First-principles data

According to r2SCAN+D3(BJ), CrTe2I (space group C2/m) has an a-axis length of 13.60 Å, a lattice parameter b of 3.948 Å and a unit-cell parameter c of 9.476 Å.